First-principles data

Compound; Symmetry; Case; Theory; Calculated band gap E_g [eV]
SnGaTe; #166; isolated sheet, 2 monolayers; rVV10; 0.00